Computed values

Formula, Symmetry, System, Functional, Remark, WF [eV]
hexagonal FeSbZr, P63mc, "(11-20) surface, d_slab = 8.6 Å", DFT-HSE06, doubtful, 4.07
monoclinic Ca2Cu2Ga, C2/c, "(010) surface, d_slab = 11.1 Å", r2SCAN+D4, -, 3.13
TaRhAl2, P4/mmm, "(110) surface, 16.5 Å film", DFT-PBEsol, -, 4.53
tetragonal BaIn3Sr2, P4/mmm, "(101) surface, d_slab = 7.7 Å", r2SCAN+SOC, -, 2.94
tetragonal In4NbRh5, P4/mmm, "(101) surface, d_slab = 11.9 Å", WC, -, 3.79
monoclinic AgCl6InK, C2, "(100) surface, d_slab = 6.9 Å", DFT-PBEsol, -, 6.66
Pt5Ni7, C2/m, "(001) surface, 11.0 Å film", DFT-HSE06, "doubtful: the cells may be in different spin or electronic states, so their differences needn't come from the stated change", 4.84
tetragonal MoNb2Ni, P4/mmm, "(110) surface, d_slab = 6.8 Å", HISS, -, 4.47